{"formula": "GaCl3 on clean amorphous InGaZnO4", "case": "molecular adsorption, coverage 0.86 nm⁻²", "xc": "HSE06-D3//r²SCAN+rVV10", "remark": "not checked against measurements; partly dissociated, with a bond stretched by over 18%; one small patch, and a learned potential made the glass; counts from the monomer, though the vapour can be largely dimers", "adsorption energy E_ads (negative = exothermic) [eV]": -3.20}
{"formula": "amorphous SiO2 with 4.1×10¹⁴ OH/cm²", "case": "reaction O-[C4H12NSi]* + MoO2Cl2 → O-MoOCl2(O[C4H12NSi])* at a full inhibitor layer of bis(dimethylamino)dimethylsilane (bound by SiMe2(NMe2)2 + H* → SiC4H12N* + C2H7N; 2.1 per nm²), 1.45 nm² supercell", "xc": "optB88-vdW//r²SCAN+rVV10", "remark": "not checked against measurements; one patch of a glass that a learned potential made; the slab has a lower form", "transition-state energy relative to the separated reactants [eV]": 1.00, "transition-state energy relative to the adsorbed state [eV]": 1.88, "E(adsorbed products) − E(separated reactants) [eV]": -0.41}